Simulation summary

When YMn2C2 [I4/mmm] (no spin) is calculated with LDA, the average DOS within approximately ±0.4 eV of the Fermi level is 0.882 states/eV per atom.

When Co7 Ni5 [Pmm2] (+3% axial strain in the [001] direction) is calculated with GGA-PBEsol, the average DOS within approximately ±0.4 eV of the Fermi level is 1.158 states/eV per atom, the spin polarization around the Fermi energy is -62.58 %, the largest on-site spin moment is 1.698 μB, the strain energy is 5.747 meV per atom and the uniaxial normal stress (compression negative) is 5.876 GPa.

When Mo6 Nb1 Ta5 [Immm] (at a pressure of 6 GPa) is calculated with GGA-PBEsol, the average DOS within approximately ±0.4 eV of the Fermi level is 0.676 states/eV per atom.

When Co8 Sn1 [I4/mmm] (treated as non-magnetic) is calculated with LDA, the average DOS within approximately ±0.4 eV of the Fermi level is 2.226 states/eV per atom.

When Ga4 Mn1 Rh2 [P4/mmm] is calculated with r²SCAN, the average DOS within approximately ±0.4 eV of the Fermi level is 0.397 states/eV per atom and the largest on-site spin moment is 3.542 μB.

When Nb3 Pt8 Ta1 [Immm] is calculated with HSE, the average DOS within approximately ±0.4 eV of the Fermi level is 0.322 states/eV per atom.

When In2Se [Pnnm] is calculated with BEEF-vdW, the average DOS within approximately ±0.4 eV of the Fermi level is 0.302 states/eV per atom.

When Ag12 Al5 In1 [P-62m] is calculated with GGA-PBEsol, the average DOS within approximately ±0.4 eV of the Fermi level is 0.268 states/eV per atom.

We ran r2SCAN+D3(BJ) on Mo2 S8 Ta1 Ti1 [P-6m2] (+0.8% axial strain in the [1-100] direction) and found that its average DOS within approximately ±0.4 eV of the Fermi level is 0.293 states/eV per atom, its strain energy is 0.590 meV per atom and its uniaxial normal stress (compression negative) is 1.473 GPa.

When Fe2 Ni7 Pt3 [C2/m] is calculated with optB86b-vdW, the average DOS within approximately ±0.4 eV of the Fermi level is 1.148 states/eV per atom, the spin polarization around the Fermi energy is -45.74 % and the largest on-site spin moment is 2.933 μB.

When Fe10CoPd [C2/m] (-1% uniaxial strain along [010]) is calculated with r2SCAN+rVV10, the average DOS within approximately ±0.4 eV of the Fermi level is 0.533 states/eV per atom, the spin polarization around the Fermi energy is -51.48 % and the largest on-site spin moment is 3.017 μB.

When Hf4 Mg1 Ni6 Ti1 [Imm2] (+1% (001) biaxial strain, out-of-plane dimension fixed) is calculated with r²SCAN, the average DOS within approximately ±0.4 eV of the Fermi level is 0.707 states/eV per atom, the strain energy is 2.721 meV per atom and the avg. in-plane stress (+ = tension) is 3.137 GPa.